Simulation summary

rMS-RPBEl gives Nb3Au (space group Pm-3n) (+1.5% uniaxial strain along [001], other dimensions held) a DOS within ~0.2 eV of E$_F$ of 1.480 states/eV per atom.
HSE06 gives tetragonal Pt$_5$Ag (space group P4/mmm, No. 123) (+0.8% biaxial strain in the (100) plane) a DOS within ~0.2 eV of E$_F$ of 0.908 states/eV per atom, an energy relative to the unstrained structure of 2.057 meV/atom and an average in-plane normal stress (+ tensile, − compressive) of 2.293 GPa.
HSE06+D3(BJ) predicts that monoclinic Ga$_2$In$_2$Se$_3$Te$_3$ (space group P2/m, No. 10) has a DOS within ~0.2 eV of E$_F$ of 0.184 states/eV per atom.
HSE06 predicts that rhombohedral Mg$_2$NiCu$_3$ (space group R$\bar{3}$m, No. 166) has a DOS within ~0.2 eV of E$_F$ of 0.222 states/eV per atom.
HSE06 predicts that tetragonal PdAl$_3$Bi$_3$ (space group I4mm, No. 107) (remark: doubtful) has a DOS within ~0.2 eV of E$_F$ of 0.473 states/eV per atom.
r²SCAN predicts that trigonal NiCo$_4$Pd (space group P3m1, No. 156) has a DOS within ~0.2 eV of E$_F$ of 0.699 states/eV per atom, a spin polarization P close to the Fermi level of -59.99 % and a highest spin magnetic moment among all atomic sites of 1.968 Bohr magnetons.
optB88-vdW predicts that cubic IrMn$_7$ (space group Fm$\bar{3}$m, No. 225) has a DOS within ~0.2 eV of E$_F$ of 1.552 states/eV per atom, a spin polarization P close to the Fermi level of 12.68 % and a highest spin magnetic moment among all atomic sites of 0.283 Bohr magnetons.
vdW-DF-cx gives NbSnS2Se2 (space group P-3m1) (+1% biaxial strain in the (0001) plane) a DOS within ~0.2 eV of E$_F$ of 0.394 states/eV per atom.
PBEsol predicts that orthorhombic Ir$_5$Ni (space group Amm2, No. 38) (at 2 GPa) has a DOS within ~0.2 eV of E$_F$ of 1.326 states/eV per atom.
r²SCAN gives monoclinic Zr$_4$Li (space group C2/m, No. 12) a DOS within ~0.2 eV of E$_F$ of 1.028 states/eV per atom.
r²SCAN-L predicts that tetragonal Zr$_2$MnIr$_2$NiAl$_2$ (space group P$\bar{4}$m2, No. 115) has a DOS within ~0.2 eV of E$_F$ of 0.489 states/eV per atom.
PBEsol predicts that orthorhombic CaFeN$_3$ (space group Cmcm, No. 63) has a DOS within ~0.2 eV of E$_F$ of 0.600 states/eV per atom.
LDA gives orthorhombic SrIrNi (space group Imma, No. 74) (-1.6% uniaxial strain along [100]) a DOS within ~0.2 eV of E$_F$ of 0.703 states/eV per atom.
vdW-DF-cx predicts that Fe3CoSi4 (space group R3) has a DOS within ~0.2 eV of E$_F$ of 0.808 states/eV per atom, a spin polarization P close to the Fermi level of 11.99 % and a highest spin magnetic moment among all atomic sites of 0.506 Bohr magnetons.
PBEsol predicts that monoclinic PdCo$_3$SiGe$_3$ (space group Cm, No. 8) (-1.6% biaxial strain in the (100) plane) has a DOS within ~0.2 eV of E$_F$ of 0.508 states/eV per atom, an energy relative to the unstrained structure of 4.514 meV/atom and an average in-plane normal stress (+ tensile, − compressive) of -3.557 GPa.
LDA gives rhombohedral IrCu$_5$Al (space group R3m, No. 160) (remark: doubtful) a DOS within ~0.2 eV of E$_F$ of 0.438 states/eV per atom.
AM05 predicts that orthorhombic CdZn$_5$ (space group Cmmm, No. 65) has a DOS within ~0.2 eV of E$_F$ of 0.305 states/eV per atom.
LDA gives rhombohedral BaCuZn$_2$ (space group R3m, No. 160) a DOS within ~0.2 eV of E$_F$ of 0.608 states/eV per atom and a Fermi velocity averaged over the Fermi surface of 5.280 10⁵ m/s.
LDA (VWN) predicts that orthorhombic Co$_3$GeSi (space group Cmcm, No. 63) (-2.4% biaxial strain in the (001) plane) has a DOS within ~0.2 eV of E$_F$ of 0.817 states/eV per atom, a spin polarization P close to the Fermi level of -14.89 % and a highest spin magnetic moment among all atomic sites of 0.396 Bohr magnetons.
r²SCAN gives TaW2B4 (space group Immm) (+1.12% shear strain between [100] and [010]) a DOS within ~0.2 eV of E$_F$ of 0.292 states/eV per atom, an energy relative to the unstrained structure of 1.013 meV/atom and a shear stress τ of 2.949 GPa.
r²SCAN predicts that Pd3Cu2 (space group R-3m) has a DOS within ~0.2 eV of E$_F$ of 0.962 states/eV per atom.
HSE06 gives B20 nickel monosilicide (+4.5% shear strain between [001] and [110]) a DOS within ~0.2 eV of E$_F$ of 0.217 states/eV per atom.
rev-vdW-DF2 gives VPt2S6 (space group P-3m1) (at 8 GPa) a DOS within ~0.2 eV of E$_F$ of 0.305 states/eV per atom, a spin polarization P close to the Fermi level of 62.79 %, a highest spin magnetic moment among all atomic sites of 1.241 Bohr magnetons, a magnetocrystalline anisotropy energy (MAE, easy axis positive) of 0.018 meV/atom, a magneto-crystalline anisotropy energy (MAE) per volume (positive values favour an easy axis) of 0.182 MJ/m³ and an orbital moment m$_{orb}$ of the most strongly magnetic element of -0.026 Bohr magnetons.
LDA gives orthorhombic Ti$_3$HfNb$_2$GeSi$_2$ (space group Amm2, No. 38) a DOS within ~0.2 eV of E$_F$ of 0.449 states/eV per atom.